DFT results

We ran HSE06 hybrid DFT on the arsenic–iron complex (As_N–Fe_Ga) in wurtzite GaN in P6_3mc (charge +2, spin 5/2, about Cs symmetry, nucleus: Fe with 3 N at 1.91 Å and 1 As at 2.32 Å, part of the defect and with the most spin) (remark: transition-metal guests' couplings missed their lab check; a state with opposed spins is lower; not HSE06's ground state; the orbital term is left out, and may be large) and found that its smallest-magnitude eigenvalue of the iron-57 hyperfine A-tensor is -6.70 MHz, its ⁵⁷Fe hyperfine coupling constant A2 (principal values A1, A2, A3 in order of magnitude) is -6.75 MHz, its largest-magnitude principal value of the ⁵⁷Fe hyperfine tensor is -13.6 MHz and its core-electron contribution to the iron-57 contact hyperfine constant is -24.1 MHz.